DFT results

We ran r²SCAN+rVV10 on an O atom (in C5H5FeO3; bonded to 2 O) of the adsorbed product of the step O-Fe(C5H5)* + O3 → O-Fe(C5H5O3)* (earlier: FeCp2 binds at O-H and loses Cp as CpH) on α-cristobalite SiO2(101) surface with 4.9 single silanol groups per nm² (adsorbate coverage of 0.61 per nm²) (remark: the product may have lower forms) and found that its minimum O–O bond length is 1.44 angstrom, its longest O–O bond length is 1.45 angstrom and its vertical offset Δz from the highest non-H atom of the pre-adsorption surface is 3.1 angstrom.